| Crystal | Theory | Remark | Result |
|---|---|---|---|
| Cl_O defect in a-In-Ga-O (In/Ga = 3/1) | HISS | a learned potential made the glass; not checked against measurements | standard deviation over sites of the reaction energy of filling the O vacancy (from ½Cl2, charge +2 when empty and +1 when filled, Fermi level at the conduction band minimum) 0.55 eV |
| N on O's site in amorphous In-Ga-Zn oxide (In:Ga:Zn = 1:3:2) | hybrid DFT (HSE06) | a learned potential made the glass; not checked against measurements, and a related check on crystals missed | standard deviation over sites of the reaction energy of filling the O vacancy (from ½N2, charge 0 when empty and -1 when filled, Fermi level at the conduction band minimum) 0.58 eV; standard deviation over sites of the reaction energy of filling the O vacancy (from ½N2, charge +2 when empty and -1 when filled, Fermi level at the conduction band minimum) 0.60 eV |
| substitutional chlorine impurity (Cl_O) in amorphous In-Ga-Zn-O of composition In:Ga:Zn = 3:1:1 | hybrid DFT (HSE06) | a learned potential made the glass; not checked against measurements | standard deviation over sites of the reaction energy of filling the O vacancy (from ½Cl2, charge 0 when empty and +1 when filled, Fermi level at the conduction band minimum) 0.62 eV; standard deviation over sites of the reaction energy of filling the O vacancy (from ½Cl2, charge +2 when empty and +1 when filled, Fermi level at the conduction band minimum) 0.57 eV |
| substitutional fluorine impurity (F_O) in amorphous In-Ga-Zn-O of composition In:Ga:Zn = 4:2:3 | HISS | a learned potential made the glass; not checked against measurements; the sites that gave a value needn't be typical | standard deviation over sites of the reaction energy of filling the O vacancy (from ½F2, charge +2 when empty and +1 when filled, Fermi level at the conduction band minimum) 0.41 eV |
| substitutional fluorine impurity (F_O) in amorphous InGaZnO4 | hybrid DFT (HSE06) | a learned potential made the glass; not checked against measurements | standard deviation over sites of the reaction energy of filling the O vacancy (from ½F2, charge 0 when empty and +1 when filled, Fermi level at the conduction band minimum) 0.41 eV; standard deviation over sites of the reaction energy of filling the O vacancy (from ½F2, charge +2 when empty and +1 when filled, Fermi level at the conduction band minimum) 0.47 eV |
| N on O's site in amorphous In-Zn oxide (In:Zn = 2:1) | DD-PBE0 | a learned potential made the glass; not checked against measurements, and a related check on crystals missed; the sites that gave a value needn't be typical | standard deviation over sites of the reaction energy of filling the O vacancy (from ½N2, charge 0 when empty and -1 when filled, Fermi level at the conduction band minimum) 0.60 eV |
| F_O defect in a-In-Ga-O (In/Ga = 1/2) | DFT (r2SCAN) | a learned potential made the glass; not checked against measurements | standard deviation over sites of the reaction energy of filling the O vacancy (from ½F2, charge 0 when empty and +1 when filled, Fermi level at the conduction band minimum) 0.50 eV; standard deviation over sites of the reaction energy of filling the O vacancy (from ½F2, charge +2 when empty and +1 when filled, Fermi level at the conduction band minimum) 0.63 eV |
| substitutional chlorine impurity (Cl_O) in amorphous In-Ga-Zn-O of composition In:Ga:Zn = 10:1:1 | DD-PBE0 | a learned potential made the glass; not checked against measurements; the sites that gave a value needn't be typical | standard deviation over sites of the reaction energy of filling the O vacancy (from ½Cl2, charge 0 when empty and +1 when filled, Fermi level at the conduction band minimum) 0.85 eV; standard deviation over sites of the reaction energy of filling the O vacancy (from ½Cl2, charge +2 when empty and +1 when filled, Fermi level at the conduction band minimum) 0.23 eV |
| substitutional nitrogen impurity (N_O) in amorphous In-Ga-Zn-O of composition In:Ga:Zn = 1:1:4 | DD-PBE0 | a learned potential made the glass; not checked against measurements, and a related check on crystals missed; the sites that gave a value needn't be typical | standard deviation over sites of the reaction energy of filling the O vacancy (from ½N2, charge 0 when empty and -1 when filled, Fermi level at the conduction band minimum) 0.60 eV; standard deviation over sites of the reaction energy of filling the O vacancy (from ½N2, charge +2 when empty and -1 when filled, Fermi level at the conduction band minimum) 0.51 eV |
| F on O's site in amorphous In-Zn oxide (In:Zn = 5:1) | DD-PBE0 | a learned potential made the glass; not checked against measurements; the sites that gave a value needn't be typical | standard deviation over sites of the reaction energy of filling the O vacancy (from ½F2, charge +2 when empty and +1 when filled, Fermi level at the conduction band minimum) 0.50 eV; standard deviation over sites of the reaction energy of filling the O vacancy (from ½F2, charge 0 when empty and +1 when filled, Fermi level at the conduction band minimum) 0.73 eV |
| substitutional nitrogen impurity (N_O) in amorphous In-Ga-Zn-O of composition In:Ga:Zn = 4:1:1 | hybrid DFT (HSE06) | a learned potential made the glass; not checked against measurements, and a related check on crystals missed; the sites that gave a value needn't be typical | standard deviation over sites of the reaction energy of filling the O vacancy (from ½N2, charge +2 when empty and -1 when filled, Fermi level at the conduction band minimum) 0.58 eV |
| substitutional fluorine impurity (F_O) in amorphous In-Ga-Zn-O of composition In:Ga:Zn = 3:1:2 | DFT (r2SCAN) | a learned potential made the glass; not checked against measurements; the sites that gave a value needn't be typical | standard deviation over sites of the reaction energy of filling the O vacancy (from ½F2, charge 0 when empty and +1 when filled, Fermi level at the conduction band minimum) 0.50 eV; standard deviation over sites of the reaction energy of filling the O vacancy (from ½F2, charge +2 when empty and +1 when filled, Fermi level at the conduction band minimum) 0.47 eV |
| F on O's site in amorphous In-Ga-Zn oxide (In:Ga:Zn = 5:1:3) | hybrid DFT (HSE06) | a learned potential made the glass; not checked against measurements; the sites that gave a value needn't be typical | standard deviation over sites of the reaction energy of filling the O vacancy (from ½F2, charge 0 when empty and +1 when filled, Fermi level at the conduction band minimum) 0.40 eV; standard deviation over sites of the reaction energy of filling the O vacancy (from ½F2, charge +2 when empty and +1 when filled, Fermi level at the conduction band minimum) 0.30 eV |
| substitutional nitrogen impurity (N_O) in amorphous In2O3 | hybrid DFT (HSE06) | a learned potential made the glass; not checked against measurements, and a related check on crystals missed; the sites that gave a value needn't be typical | standard deviation over sites of the reaction energy of filling the O vacancy (from ½N2, charge 0 when empty and -1 when filled, Fermi level at the conduction band minimum) 0.36 eV; standard deviation over sites of the reaction energy of filling the O vacancy (from ½N2, charge +2 when empty and -1 when filled, Fermi level at the conduction band minimum) 0.76 eV |
| F_O defect in a-Ga-Zn-O (Ga/Zn = 1/5) | hybrid DFT (HSE06) | a learned potential made the glass; not checked against measurements | standard deviation over sites of the reaction energy of filling the O vacancy (from ½F2, charge 0 when empty and +1 when filled, Fermi level at the conduction band minimum) 0.21 eV; standard deviation over sites of the reaction energy of filling the O vacancy (from ½F2, charge +2 when empty and +1 when filled, Fermi level at the conduction band minimum) 0.51 eV |